Simulation summary

compound  space group  system  theory  remark  result
N on O's site in a stack of amorphous HfO2 and amorphous SiO2 between TiN(001) electrodes with 1.7 more O per nm²  -  7.2 Å from the electrode's outer plane at interface 1 (with the amorphous HfO2), in the amorphous HfO2, at a site bonded to 3 Hf, 8.6×10¹³ per cm²  r2SCAN  one site in one model  number of Bader electrons that the electrode gains from the defect -0.51; Bader charge of the N atom -1.71 e; length of the N atom's shortest bond, to Hf 1.970 Å
the aqueous cleavage of the Si-Si bond of SiH2(NH2)-SiH3 (a cluster model of silicon-rich nitride) by HF2⁻  -  3 further explicit waters, etchant at 1 mol/L, associative path  PBE0-D3(BJ)/SMD//B3LYP-D4  this method missed its lab check  Gibbs energy of the reactant complex relative to the separated reactants (25 °C) 29.6 kJ/mol; Gibbs energy of the first transition state relative to the separated reactants (Si-F forms, 25 °C) 44.7 kJ/mol; Gibbs energy of the first intermediate relative to the separated reactants (adduct, 25 °C) -14.1 kJ/mol; Gibbs energy of the second transition state relative to the separated reactants (Si-F forms, 25 °C) 17.5 kJ/mol; Gibbs energy of the second intermediate relative to the separated reactants (adduct, 25 °C) -6.3 kJ/mol; Gibbs energy of the third transition state relative to the separated reactants (Si-Si breaks, 25 °C) 21.4 kJ/mol
AlH3(N(CH3)3) adsorbed on Al/Rh-terminated RhAl(110) precovered with 3.0 PF3 per nm²  -  1.01 nm² cell  rev-vdW-DF2  -  shortest bond from adsorbate Al to surface Rh 2.43 Å; shortest bond from adsorbate Al to surface Al 2.61 Å; shortest bond from adsorbate H to surface Al 1.93 Å; shortest bond from adsorbate H to surface Rh 1.66 Å; Al-N bond length within the adsorbate 2.00 Å; C-N bond length within the adsorbate 1.49 Å
B4 Al0.67Sc0.33N with 4.17% As occupancy of the anion site  -  stress-free, one quasi-random Al32Sc16N46As2 cell, uniform polarization reversal through the layered hexagonal structure  LDA  not checked against measurements  switching barrier 111.0 meV per formula unit; energy of the reversed state relative to the start, with the dopants left in place 3.5 meV per formula unit; spontaneous polarization (half the charge switched along c) 110.3 μC/cm²
rhodium silicide (RhSi)  Pnma  suspended (010)-oriented film, 0.77 nm in thickness,, 5 atomic layers, 300 K, current along [100]  PBEsol + non-self-consistent spin-orbit coupling on rescaled r²SCAN geometries  not checked against measurements; functionals differ widely on its moments  ballistic conductance per width 3.07 G₀/nm; ballistic conductance per cross-sectional area 0.309 ×10¹⁵ S/m²; ratio to the bulk's ballistic conductance per area 2.62; ratio to the bulk's conductivity (at the same constant relaxation time) 3.20
Ce substituting for Zn at the 180° domain wall on (21-30) in wurtzite ZnO  -  an IDB* with a kink every 2½ cells, whose step moves those kinks, charge +2, one defect per 89 Å² of wall  r²SCAN+rVV10  not checked against measurements; one structure has almost no gap; uncorrected for its images' field, which can attract the wall  barrier for the wall to step through the defect (easier direction) 0.064 eV; barrier for the wall to step through the defect (harder direction) 0.065 eV; highest overall climb for the wall to pass the defect (easier direction) 0.745 eV; highest overall climb for the wall to pass the defect (harder direction) 0.758 eV
hafnium nitride (HfN)  Fm-3m  Y_Hf, rich limits set by the pure elements or spontaneous vacancies, ignoring other compounds  r2SCAN  not checked against measurements  solution energy (Hf-rich, Y from bulk Y) -0.56 eV; solution energy (N-rich, Y from bulk Y) -1.45 eV
PtAl2  Fm-3m  I migration by the interstitial mechanism, at rest I takes a site of Pt and pushes that atom out  r²SCAN+rVV10 on rescaled r²SCAN geometries  not checked against measurements; the lowest interstitial has a host atom off its site, which may take a high barrier to reach; in the undisturbed crystal it would dissolve less, bind to vacancies much more strongly and perhaps move faster  migration barrier for diffusion in three dimensions (without zero-point energy) 2.60 eV; migration barrier for diffusion in three dimensions (with zero-point energy from r2SCAN) 2.59 eV
intermetallic CuAl2  I4/mcm  suspended (100)-oriented film, 1.1 nm in thickness,, 11 atomic layers, both faces Al-terminated and cut 1.09 Å above the next Al layer, with 3.5 H atoms/nm² adsorbed in an ordered layer on the top face, 300 K, current along [001]  r2SCAN  not checked against measurements; partly reconstructed from the ideal cut  ballistic conductance per width (Fermi level shifted by -0.2 eV) 11.1 G₀/nm; ballistic conductance per width (Fermi level shifted by -0.1 eV) 11.9 G₀/nm; ballistic conductance per width (Fermi level shifted by +0.1 eV) 10.1 G₀/nm; ballistic conductance per width (Fermi level shifted by +0.2 eV) 9.75 G₀/nm
the reaction MoO2I2* → MoOI2* + O* on Mo(110) precovered with 10.7 Si per nm²  -  1.12 nm² cell  rev-vdW-DF2  the surface itself rearranges; the layer rearranges into a higher form than its reference, and a lower one may exist; DFT didn't follow the whole path; a reactant or product has no intact minimum  Mo-O distance in the transition state (breaking bond) 2.28 Å; magnitude of the transition state's imaginary frequency (rigid slab) 25 cm-1; net Bader charge on the adsorbate in the transition state -2.81 e
the transition state of the gas-phase ligand exchange Ni(acac)2 + SiH3N(CH3)2 → Ni(N(CH3)2)(acac) + SiH3OC(CH3)(CHC(CH3)(O))  -  triplet path, step 1 of 2; acac: acetylacetonate  ωB97X-D3(BJ)  -  magnitude of the imaginary frequency 44 cm-1; total Hirshfeld charge on the first reactant's atoms 0.16 e; net spin population on the first reactant's atoms 1.95
(0001) surface of β-Si3N4 terminated by NH2 (6.0 nm⁻²) and NH (6.0 nm⁻²)  -  etch step (*N)2(*NH)Si(CF3) + HCl(g) → (*N)2(*NH)SiCl + CHF3(g) (HCl replacing CF3), 1.50 nm² cell  RPBE//r²SCAN+rVV10  not checked against measurements; a proton is already shared or passed in the adsorbed state  adsorption energy before reaction (negative if bound) -0.44 eV
initially clean Cu2O(111) with 14.5 adsorbed HCl molecules per nm²  -  1.24 nm² cell  r²SCAN+rVV10  a rebuilt layer, which a real surface needn't reach; from a provisional projection  mean ICOHP of the intact back bonds to Cu, O before the modification (surface Cu bonded to 1 Cl of the added atoms) -1.07 eV; mean ICOHP of the intact back bonds to Cu, O after the modification (surface Cu bonded to 1 Cl of the added atoms) -1.09 eV
SiH3SiH2/CoSi(100) (Co/Si termination, acac precoverage 2.6 × 10¹⁴ cm⁻²)  -  1.56 nm² cell, acac: acetylacetonate  rev-vdW-DF2  this method missed its lab check on clean surfaces; the clean surface's cell may differ in width  change in adsorption energy from the clean surface (positive if weaker) 1.69 eV
zinc-blende SiGe  F-43m  Zn on Si's site, an ordered alloy, charge -1, spin 1/2, about Cs symmetry, nucleus: Zn with 4 Ge at 2.38 to 2.50 Å, part of the defect, 2.5 Å from the atom with the most spin  DD-PBE0 on HSE06 geometries  probably depends on the cell's size  quadrupole coupling eQVzz/h of ⁶⁷Zn 21.1 MHz; net spin on the atom (in its Voronoi cell) 0.074 electrons
Ge on W's site in amorphous W4N  -  mean over sites  r2SCAN  not checked against measurements; a learned potential made the glass  substitution energy (against bulk Ge and bulk W) 0.16 eV
BN  F-43m  Mg_B-Mg_B, charge -1, spin 1/2, about C2v symmetry, nucleus: N with 2 B at 1.46 Å and 2 Mg at 1.86 Å, with the most spin  r²SCAN on HSE06 geometries  the sign means little, as η is near 1  quadrupole coupling eQVzz/h of ¹⁴N -3.11 MHz
tetragonal GeO2  -  N_O, net spin 0 μB at charge +5 and 1 μB at charge +4, in a metastable form at charge +4  HSE06  it has rearranged away from the named sites; the same atoms are lower as another defect; an unsure charge correction  transition level above valence band (+5/+4) 2.34 eV; transition level below conduction band (+5/+4) 1.44 eV
intermetallic Cu2Al3  P-3m1  suspended (10-10)-oriented film, 0.78 nm in thickness,, 7 atomic layers, both faces Al-terminated, 300 K, current along [1-210]  RPBE on rescaled r²SCAN geometries  not checked against measurements  ballistic conductance per width (Fermi level shifted by -0.2 eV) 7.82 G₀/nm; ballistic conductance per width (Fermi level shifted by -0.1 eV) 8.51 G₀/nm; ballistic conductance per width (Fermi level shifted by +0.1 eV) 8.98 G₀/nm; ballistic conductance per width (Fermi level shifted by +0.2 eV) 7.93 G₀/nm
monoclinic ZrO2  P21/c  Tc on Zr's site, charge -1, spin 1, about C1 symmetry, nucleus: Zr with 7 O at 2.05 to 2.27 Å, 3.18 Å from the atom with the most spin  r²SCAN on HSE06 geometries  -  net spin on the atom (in its Voronoi cell) 0.002 electrons
In4AsP3  P-43m  Te on P's site, an ordered alloy  DD-RSH-CAM + a hydrogenic model with r²SCAN's band mass  this method missed its lab check  transition level above valence band (+1/0) 1.18 eV; transition level below conduction band (+1/0) 0.00 eV
(CH3)2NNH2* → CH3N(CH2)NH2* + H* on Ir(111) precovered with 2.9 PF3/nm²  -  1.03 nm² cell  harmonic transition-state theory on RPBE//rev-vdW-DF2  may be too fast, as any rise to the separated fragments isn't counted  log10 of the forward rate constant in s⁻¹ (200 °C) 2.8; log10 of the forward rate constant in s⁻¹ (300 °C) 4.5; log10 of the forward rate constant in s⁻¹ (400 °C) 5.8
gas-phase ligand exchange Cu(dmap)2 + Zn(C2H5)2 → Cu(C2H5)(dmap) + Zn(C2H5)(dmap)  -  dmap: 1-dimethylamino-2-propoxide  ωB97X-D3(BJ)  -  Cu-C distance (new bond in the first product) 1.94 Å; Cu-C Mayer bond order (new bond in the first product) 0.99; Hirshfeld charge on the Cu in the first product 0.55 e; Zn-O distance (new bond in the second product) 1.85 Å; Zn-O Mayer bond order (new bond in the second product) 1.06; Hirshfeld charge on the Zn in the second product 0.46 e
w-ZnO with 2.08% Ge and 2.08% compensating vacancies on the cation sublattice  -  stress-free, one quasi-random Zn46GeO48 cell  LDA  the same calculation in r2SCAN+rVV10 missed its lab check  optical permittivity perpendicular to c 5.02; optical permittivity along c 5.10